Simulation summary

BeZnS2 [Pmc2_1, #26] | r2SCAN meta-GGA (remark: without LO-TO splitting) | highest zone-center phonon: 575 cm-1
In4As3Bi [Amm2, #38] | PBE0 | volume: 30.7 Å³/atom
Ni10SnSb [C2/m, #12] | DFT-LDA (remark: doubtful: it includes the strain energy of another functional's geometry) | energy of mixing from Ni5Sb and Ni5Sn in the Cmmm structure: -4.980 meV/atom
Ba2GaTaO6 [P4/mmm, #123] | DFT (PBEsol) (remark: without LO-TO splitting) | highest zone-center phonon: 710 cm-1